Simulation summary

1. Cr2TeO6, (001) film, about 9 Å thick: rMGGAC maximum local spin moment 2.878 μ_B
2. Na2CdPbO4 (P2/m), Bi substituting for Pb, 1 in 4: DFT (r2SCAN) maximum local spin moment 0.182 μ_B